Computed values

compound; symmetry; functional; result
Cs2SbCl7; Fm-3m; r2SCAN+rVV10 shifted to the HSE06 gap; "long-wavelength limit of the optical refractive index n∞ 2.26; electronic dielectric constant 5.12; n(589 nm) 4.11; E_onset (direct absorption, α = 1/μm) 1.81 eV; calculated onset energy in excess of the band gap Eg 0.46 eV; E_onset (direct absorption, α = 10/μm) 1.95 eV"
Zr4Ga2Al9Si; Pmmm; r2SCAN; "interband ε2 at 3 eV 20; interband ε2 at 5 eV 13"
MgNb4O10; P1; r2SCAN shifted to the HSE06 gap; "refractive index at 589 nm at 19° to the c axis 2.52; principal refractive index at 589 nm (43° from a) 2.84; RI at 589 nm (vibration direction 30° from b) 3.06"
Ti5InSb2; I4/mcm; r2SCAN; "interband ε2 at 0.5 eV 52; interband ε2 at 0.75 eV 48; interband ε2 at 1 eV 34; interband ε2 at 1.25 eV 29; interband ε2 at 1.5 eV 22; interband ε2 at 2 eV 15"
ordered Zr4.5Ti0.5In; P4/mmm; r2SCAN; "absolute value of the nuclear quadrupole coupling constant of indium 48.1 MHz; max. NQR freq. (In) 8.01 MHz"
Li2(UO2)3(P2O7)2; P-1; r2SCAN; "occupation n_2p per O atom 4.8; band center ε_2p − E_VBM of occupied O states -2.54 eV"
Sr2Pt4Ge3Si; P-4m2; r2SCAN; "real part of the relative permittivity at 633 nm -12; ε2 at 633 nm 13"
europium polonide; Fm-3m; r2SCAN+rVV10; "spectral reflectance R(λ) at 450 nm 30 %; spectral reflectance R(λ) at 550 nm 24 %; spectral reflectance R(λ) at 633 nm 22 %; spectral reflectance R(λ) at 650 nm 22 %"